Computed values

interstitial hydrogen just below the Al/Ru-terminated (110) surface of RuAl, least tightly bound of 8 adsorbed H per cell (10.5 per nm²), incorporated at its most favorable site up to 2.15 Å into the slab, with the others kept on the surface by rev-vdW-DF2 → height of H above the clean surface's top atoms -1.36 Å, distance from H to the nearest Ru 1.65 Å, distance from H to the nearest Al 1.89 Å, distance from H to the nearest other H of the layer 3.06 Å, Bader charge of H -0.45 e
Si-Si scission by HF₂⁻(aq) (Si model cluster: SiH₂(SiH₃)-SiH₃), microsolvated by 6 extra waters, 1 mol/L etchant, associative route by PBE0-D3(BJ)/SMD//B3LYP-D4 (remark: this method missed its lab check) → Gibbs energy of the reactant complex relative to the separated reactants (25 °C) 34.3 kJ/mol, Gibbs energy of the first transition state relative to the separated reactants (Si-F forms, 25 °C) 78.4 kJ/mol, Gibbs energy of the first intermediate relative to the separated reactants (adduct, 25 °C) 67.4 kJ/mol, Gibbs energy of the second intermediate relative to the separated reactants (with the bond broken and a new group on the center, 25 °C) 114.1 kJ/mol, Gibbs energy of the third intermediate relative to the separated reactants (with the bond broken and a new group on the center, 25 °C) 107.1 kJ/mol, Gibbs energy of the product complex relative to the separated reactants (25 °C) -27.3 kJ/mol
substrate-free Hf₀.₅Zr₀.₅O₂ film 8 cation layers thick, cut parallel to the (112) plane of the tetragonal P42/nmc crystal, indices based on a 3.6 × 3.6 × 5.2 Å unit cell, alternating Hf/Zr layers, 1 substitution(s) of 2 F for one O per 37 Å² on each side by r2SCAN+rVV10 (remark: not checked against measurements; it may have no barrier to the lower form; only metastable; the k-mesh can miss a band edge) → electron affinity (from the bulk band edge, face with the higher vacuum level) 4.28 eV, electron affinity (from the bulk band edge, face with the lower vacuum level) 4.06 eV
amorphous 4:2:3 indium-gallium-zinc oxide, O vacancy holding one H (charge 0; as H on metal; the missing O was bonded to 1 In, 1 Ga and 2 Zn; nearest metals Zn at 1.8 Å, Ga at 1.9 Å, Zn at 2.1 Å, In at 2.6 Å and Zn at 3.3 Å) by HSE (remark: not checked against measurements; a learned potential made the glass; it may ionize in a larger cell) → energy relative to the mean of the two neighbouring charge states (positive if this form is never stable) 0.45 eV
Si on Ru's site in amorphous Ru80P20, mean over sites by r²SCAN (remark: not checked against measurements; a learned potential made the glass) → substitution energy (against bulk Si and bulk Ru) -1.14 eV
H-terminated Si(100)-(2×1) (one H per dimer atom), gain peak (mostly the rock of CH3 bonded to O) in the infrared difference spectrum (after less before, reacting groups only, field normal to the surface, 20 cm-1 line width) of the step Si-H* + Hf(OMe)4 → Si-Hf(OMe)3* + MeOH, 1.2 nm² per periodic cell by r2SCAN+rVV10 (remark: the product may have lower forms) → harmonic wavenumber 1174 cm-1
substrate-free Hf₀.₅Zr₀.₅O₂ film with a thickness of 6 cation layers, cut parallel to the (010) plane of the polar Pca21 crystal, polar axis c, Hf and Zr in alternate planes, 2×1 cell, bare, doped with 1 Ge for Hf per 53 Å² cell, dopants in the second cation layer by one-shot HSE06 on r2SCAN+rVV10 orbitals and geometries (remark: not checked against measurements; the k-mesh can miss a band edge) → ionisation energy (face near the dopants) 9.00 eV, ionisation energy (far face) 8.84 eV, electron affinity (face near the dopants) 3.88 eV, electron affinity (far face) 3.72 eV, calculated band gap (counting any surface states) 5.13 eV
amorphous In-Zn oxide (In:Zn = 2:1), In atom (bonded to 5 O and 1 H; to 6 O without the defect; 1.99 Å from the defect) at an O vacancy holding one H (charge +1; as H on metal; the missing O was bonded to 4 In; nearest metals In at 1.9 Å, In at 2.1 Å, In at 2.4 Å, In at 2.6 Å and In at 3.3 Å) by HSE06 on r2SCAN geometries (remark: such values missed their lab check, which had only other elements; a learned potential made the glass) → quadrupole coupling C_Q of ¹¹⁵In -183 MHz
amorphous 3:2:1 indium-gallium-zinc oxide, Zn atom (bonded to 4 O; to 5 O without the defect; 2.17 Å from the defect) at an O vacancy (charge +2; the missing O was bonded to 2 In, 1 Ga and 1 Zn; nearest metals Ga at 2.0 Å, In at 2.1 Å, Zn at 2.2 Å, In at 2.2 Å and In at 3.4 Å) by r²SCAN (remark: such values missed their lab check; a learned potential made the glass) → quadrupole coupling C_Q of ⁶⁷Zn 14.1 MHz, field-gradient asymmetry η 0.32
Nb₃Al (triniobium aluminide) in #223, freestanding (100) thin film (t = 1.76 nm), 13 atomic layers thick, with two Al/Nb-terminated surfaces by PBEsol on rescaled r2SCAN geometries (remark: functionals differ widely on its moments) → density of states at the Fermi level 1.23 states/(eV atom)
OH-terminated α-cristobalite SiO₂(101) with 4.9 single Si-OH groups per nm², band of the Si-O stretch of OH bonded to Si (mixed with the motion of the slab's own bonds; bend of OH bonded to Si; the higher in wavenumber of 2 such; 2 modes per cell) at the reacting site after the step O-MoCl4* + N2H4 → O-MoCl3(NHNH2)* + HCl (earlier: MoCl5 binds at O-H and loses Cl as HCl), 1.6 nm² per periodic cell by r2SCAN+rVV10 (remark: the product may have lower forms) → mean length of the stretching bonds 1.615 Å, Cartesian force constant between the bond's two atoms (along the bond) 28.3 eV/Å², share of the named motion in the band 46 %
otherwise clean germanium (001)-(2×1) surface, reaction PCl2* → PCl* + Cl* (decomposition of an adsorbed fragment; the group's Cl moves to a surface Ge atom that is two bonds from its site, and its P atom bonds to a surface Ge atom that is bonded to its site) at neighbouring atoms of two dimers in one row (Ge-PCl2 and Ge-Cl), in-plane supercell area 2.56 nm² by rev-vdW-DF2//r2SCAN+rVV10 (remark: not checked against measurements) → reaction energy -0.29 eV
RhH(PF₃)₄ adsorbed on the Rh(111) surface precovered with 5.7 × 10^14 NH/cm², slab cell with a surface area of 1.57 nm² by rev-vdW-DF2 (remark: an adsorbed state may be short-lived) → shortest bond from adsorbate Rh to surface Rh 2.86 Å, shortest bond from adsorbate P to surface Rh 2.26 Å, shortest bond from adsorbate F to surface Rh 2.40 Å, shortest bond from adsorbate H to surface Rh 1.76 Å, longest Rh-P bond length within the adsorbate 2.45 Å, longest F-P bond length within the adsorbate 1.70 Å
an N vacancy near the interface of SiO2 on GaN(1-100), 4.4 Å into the GaN from interface 1, at a site bonded to 4 Ga by HSE (remark: one site in one model; this method missed its lab check) → isotropic Ga-69 hyperfine coupling of the atom with the most spin (charge state 0) 783.2 MHz
WC (tungsten carbide) in #187, structure type WC, [0001] tensile test with a constant 2 GPa equal triaxial tensile prestress, otherwise relaxed, stress and strain zeroed after prestressing by r²SCAN (remark: not checked against measurements; in r2SCAN an instability sets in before the peak) → ideal tensile strength (first peak of the true stress) 110.0 GPa, engineering tensile strain at the peak stress 27.5 %
the gas-phase oxidative addition CoCp(CO) + HBr → CoHCpBr(CO) by PW6B95-D3(BJ)//ωB97X-D3(BJ) (remark: the same calculation in ωB97M-V missed its lab check on transition metals' reaction enthalpies; a species has a lower, rearranged form) → reaction enthalpy at 298 K -64.3 kJ/mol
initially bare amorphous HfO2, then modified (added HBr: 10.0 per nm²), recoil ejection of H3O from the surface, kick along the outward normal to the group H3O as a whole, which has no covalent bonds to the surface and whose O lies 1.36 Å below the highest atom, 1.19 nm² cell at 0 K by r2SCAN molecular dynamics (remark: not checked against measurements; it's an ion on the surface but leaves neutral, so this includes moving an electron; it passes close to another atom; a learned potential made the glass; the threshold for a recoil of one of its atoms alone could be quite different) → threshold recoil energy 6.00 eV, ratio of the threshold recoil energy to the frozen-atom removal energy 1.10
HfN (hafnium nitride) in #225, Br interstitial (Brᵢ), most stable, Br replaces an N atom and kicks it out, 4 N and 6 Hf around Br, host N displaced off lattice sites, μ_Br from HBr decomposing to give off H₂ by r2SCAN+rVV10 on rescaled r2SCAN geometries (remark: not checked against measurements; the small cell strains the interstitial, raising its energy) → solution energy (without zero-point energy) 10.51 eV, solution energy (with zero-point energy from r2SCAN) 10.54 eV
amorphous gallium-zinc oxide (1:5 Ga:Zn), Ga atom (neighbours O at 1.84, 1.85 and 1.86 Å; H at 1.62 Å; nearest metal Zn at 3.02 Å; 1.62 Å from the defect) at an O vacancy holding two H (charge +2; as one H on metal and a hydroxyl; the missing O was bonded to 2 Ga and 1 Zn; nearest metals Ga at 1.7 Å, Zn at 2.0 Å, Ga at 2.9 Å, Zn at 3.0 Å and Ga at 3.3 Å) by HSE06 on r2SCAN geometries (remark: such values missed their lab check; a learned potential made the glass) → quadrupole coupling C_Q of ⁷¹Ga 8.3 MHz, field-gradient asymmetry η 0.68
hydroxylated (1̄11) surface of monoclinic ZrO₂ with 4.5 bridging OH groups per nm², band of the bend of OH bonded to Hf and two Zr (the higher in wavenumber of 2 such; one mode per cell) at the reacting site before the step O-H* + O-HfCl3* → (O)2HfCl2* + HCl (earlier: HfCl4 binds at O-H and loses Cl as HCl), 1.3 nm² per periodic cell by rev-vdW-DF2 (remark: not checked against measurements) → infrared intensity (per cell, field normal to the surface) 36 km/mol
amorphous In-Ga oxide (In:Ga = 1:5), O atom (bonded to 2 In and 2 Ga; 3.36 Å from the defect) at interstitial H (charge -1; as a hydroxyl; nearest metals Ga at 2.6 Å, Ga at 2.6 Å, Ga at 2.7 Å, Ga at 2.8 Å and Ga at 3.0 Å) by HSE06 on r2SCAN geometries (remark: such values missed their lab check; a learned potential made the glass; metals trap two of the electrons, and in HSE06 such forms are almost never as stable as charge +1; includes a lasting rearrangement of the glass) → quadrupole coupling C_Q of ¹⁷O 2.47 MHz
H interstitial in amorphous In-Hf-O (In:Hf = 5:1), simulation cell of 155 atoms, sample ID 3, Fermi level at the conduction band bottom, energies vs. ½H₂ by HISS (remark: a learned potential made the glass; not checked against measurements; includes a lasting rearrangement of the glass) → formation energy at the most stable site (charge -1, as a hydroxyl beside two trapped electrons) 0.06 eV
Ni at the Σ7(321)[1̄11] symmetric tilt GB in fcc Cu, substitutional at Cu site, 4.18 solute atoms/nm² by LAK + Landauer transport (remark: the same calculation in r2SCAN missed its lab check on pure metals' clean boundaries; the solute hardly binds there; the solute's site lies off the boundary plane; may not be converged) → specific resistance added to the clean boundary's 0.068 fΩ m², specific resistance 0.230 fΩ m², mean electron reflection probability 20.8 %, Landauer conductance per area 0.9050 ×10¹⁵ S/m²
β-Si₃N₄(0001) surface with 6.0 NH₂/nm² and 6.0 NH/nm², reaction N-H* + Ni(iPr-amd)2 → N-Ni(iPr-amd)* + HiPr-amd (first ligand exchange; iPr-amd = N,N'-diisopropylacetamidinato), in-plane supercell area 1.50 nm² by r2SCAN+rVV10 → length of the new Ni-N bond in the product 1.92 Å
inward migration of hydrogen at the aluminum-terminated θ-CuAl₂(001) surface, hydrogen at 1.4 atoms per nm², moving from its lowest energy minimum at depths up to 2.15 Å to its lowest at depths of 2.15 to 5 Å by r2SCAN+rVV10 on rescaled rev-vdW-DF2 geometries (remark: not checked against measurements) → overall barrier (without zero-point energy) 0.31 eV
interstitially incorporated Ir in amorphous Si₄O₅N₂, lowest-energy site per supercell, averaged over supercells by HSE06 on r2SCAN geometries (remark: not checked against measurements; a learned potential made the glass; inside a band) → transition level above valence band (+3/+2) -0.17 eV
Langmuir–Hinshelwood step SiH₄* + I* → SiH₃* + HI* on I-precovered (6.5 I per nm²), Si-terminated TaSi₂(101̄2), slab cell with a surface area of 1.53 nm² by optB88-vdW//rev-vdW-DF2 (remark: the same calculation in rev-vdW-DF2 missed its lab check on clean surfaces' barriers; the surface itself rearranges; an adsorbed state may be short-lived; the barrier may be far too high, as the path may not begin at the reactant's lowest pose; the search may have missed a lower arrangement of the layer) → activation barrier from the separately adsorbed reactants 1.52 eV
cubic yttrium oxide, Si–Zr complex (SiY–ZrY), energetically preferred configuration in each charge state by r²SCAN (remark: its two charges lie on unlike sites or axes; not checked against measurements) → transition level above valence band (0/-1) 4.28 eV, pressure coefficient of the transition level's height above the valence band (0/-1) 55 meV/GPa, pressure coefficient of the transition level's depth below the conduction band (0/-1) -28 meV/GPa
Ga interstitial near the amorphous HfO₂/amorphous InGaZn₄O₇ interface, 5.0 Å into the amorphous HfO2 from interface 1, bonded to 6 O at charge +3 by HSE (remark: one site in one model) → net spin moment (charge state +3) 0.00 μB, length of the Ga atom's shortest bond, to O (charge state +3) 1.831 Å, intrinsic atomic orbital (IAO) charge of the Ga atom (charge state +3) 0.93 e
aqueous [Ta(C2O4)3(H2O)2]⁻, dodecahedral, singlet, ligand bound by 6 carboxyl O; ligand, in any protonation state: oxalate by B3LYP-D4/C-PCM with 12 explicit outer waters (remark: a species may have a lower form) → mean bond length from Ta to the ligand's carboxyl O 2.105 Å, mean bond length from Ta to water 2.133 Å, number of hydrogen bonds donated to the outer waters 4, number of hydrogen bonds accepted from the outer waters 7
aqueous cleavage of the Si-O bond of Si(OH)-O at a corner of the cube Si8O12, whose other corners bear H (a cluster model of SiO2) by water (helped by H3PO4), microsolvated by 3 extra waters, 1 mol/L etchant, associative route by PBE0-D3(BJ)/SMD//B3LYP-D4 (remark: this method missed its lab check; in ωB97M-V/SMD it lies below a neighboring minimum, so is no barrier from that side) → Gibbs energy of the first transition state relative to the separated reactants (Si-O forms and 2 H transfers, 25 °C) 81.5 kJ/mol
intermediate in the aqueous cleavage of the Si-O bond of Si(OH)3-OSi(NH2)3 (a cluster model of silicon oxynitride) by H3PO4, 3 further explicit waters, etchant at 1 mol/L, associative path; at this point: adduct by ωB97M-V/SMD//B3LYP-D4 → Si-O Wiberg bond order (bond to the leaving group) 0.65, intrinsic atomic orbital charge on the central Si 1.87 e, intrinsic atomic orbital charge on the leaving O -1.01 e